Calculated properties

Q: What does r2SCAN ΔSCF on r2SCAN+rVV10 geometries give for a surface F atom (bonded to Hf; 0.5 Å below the adsorbate-free surface's top heavy atom) beside intact adsorbed CF3COOH on surface-fluorinated (-111)-oriented monoclinic HfO2 (fluorine areal density 18.3 nm⁻²) (adsorption density 0.76 nm⁻²) (remark: its lab check passed, but had no case like this; the surface is metastable, as it has a lower form; a bond of the surface opens)?
A: The BE(F 1s) relative to E_vac of the surface prior to adsorption (single-line experimental calibration) is 691.15 eV.